Simulation summary

MoTiTe₃F [No. 156] was studied in r2SCAN+rVV10, where its root-mean-square displacement of Ti along one axis at 298 K equals 0.103 Å, its root-mean-square displacement of Mo along one axis at 298 K equals 0.075 Å, its root-mean-square displacement of Te along one axis at 298 K equals 0.087 Å and its root-mean-square displacement of F along one axis at 298 K equals 0.171 Å.
Within r2SCAN+rVV10, ordered Ga₀.₇₅Al₀.₂₅Sb [No. 215] is found to have a root-mean-square displacement of Ga along one axis at 298 K of 0.107 Å, a root-mean-square displacement of Al along one axis at 298 K of 0.105 Å and a root-mean-square displacement of Sb along one axis at 298 K of 0.098 Å.
Within r2SCAN+rVV10, Rb2Hg2PdCl8 [C2/m] is found to have a root-mean-square displacement of Rb along one axis at 298 K of 0.161 Å, a root-mean-square displacement of Hg along one axis at 298 K of 0.173 Å, a root-mean-square displacement of Pd along one axis at 298 K of 0.125 Å and a root-mean-square displacement of Cl along one axis at 298 K of 0.167 Å.
Y3Au3Bi4 [I-43d] was studied in r2SCAN+rVV10, where its root-mean-square displacement of Y along one axis at 298 K equals 0.099 Å, its root-mean-square displacement of Au along one axis at 298 K equals 0.102 Å and its root-mean-square displacement of Bi along one axis at 298 K equals 0.089 Å.